First-principles data

BaAg5 (space group P6/mmm) was studied in r2SCAN+rVV10, where its B_0 equals 68 GPa.
Within r2SCAN+U, ferric sulphate (space group R-3, rhombohedral) is found to have a B_0 of 52 GPa.